Simulation summary

Within rev-vdW-DF2//r2SCAN+rVV10, SiMe4 adsorbed on dried amorphous SiO2, with strained, exposed Si and 1.4 free OH per nm² (coverage 0.69 per nm², intact) (remark: the same calculation in r2SCAN+rVV10 missed its lab check; one small patch, and a learned potential made the glass; the surface is metastable, as it has a lower form) is found to have an adsorption energy, negative when adsorption is favourable of -0.41 eV.
Within HSE06-D3//r2SCAN+rVV10, H<sub>2</sub>O on the fluorinated α-Al<sub>2</sub>O<sub>3</sub> (1-102) face with 8.2 on-top F and 8.2 bridging F per square nanometre (adsorbed as the whole molecule, 0.82 per square nanometre) (remark: not checked against measurements; the surface is metastable, as it has a lower form; a bond of the surface opens) is found to have an adsorption energy, negative when adsorption is favourable of -1.82 eV.
AlEt3 adsorbed on amorphous HfO2 with 6.7 OH per nm² (coverage 0.84 per nm², intact) was studied in ωB97M-V//r2SCAN+rVV10 (remark: not checked against measurements; one small patch, and a learned potential made the glass; counts from the monomer, though the vapour can be largely dimers), where its adsorption energy, negative when adsorption is favourable equals -2.00 eV.
Within rev-vdW-DF2//r2SCAN+rVV10, HF adsorbed on Si(100)-(2×1), with one NH2 and one H on each dimer, and every NH2 on the same side of the row (coverage 0.85 per nm², intact) (remark: not checked against measurements) is found to have an adsorption energy, negative when adsorption is favourable of -0.76 eV.
octafluorocyclobutane adsorbed on bare anatase TiO2(101) (adsorbed as the whole molecule, 0.86 per square nanometre) was studied in HSE06-D3//r2SCAN+rVV10 (remark: not checked against measurements), where its adsorption energy, negative when adsorption is favourable equals -0.41 eV.
CH<sub>3</sub>CH(CH<sub>3</sub>)OH on Ru(0001) was studied in optB88-vdW//rev-vdW-DF2 (remark: the same calculation in rev-vdW-DF2 missed its lab check), where its surface binding energy of the adsorbate, E<sub>b</sub> (negative if bound) equals -0.97 eV and its E<sub>f</sub> [CH<sub>4</sub>(g)/H<sub>2</sub>O(g)/H<sub>2</sub>(g) reference] equals 1.15 eV.
SiH<sub>3</sub>CH<sub>3</sub> on Mo(110) was studied in r2SCAN+rVV10//rev-vdW-DF2 (remark: the same calculation in rev-vdW-DF2 missed its lab check; some starts fell apart, so it may be short-lived), where its surface binding energy of the adsorbate, E<sub>b</sub> (negative if bound) equals -2.32 eV and its E<sub>f</sub> [CH<sub>4</sub>(g)/SiH<sub>4</sub>(g)/H<sub>2</sub>(g) reference] equals -2.06 eV.